Task: estimate the r²SCAN result for Ni6Cd2HgPb3 [No. 187] (remark: doubtful: it includes the strain energy of another functional's geometry).
Answer: Ni2CdPb–Ni2HgPb mixing energy (P-6m2 endmembers as reference) 2.858 meV atom⁻¹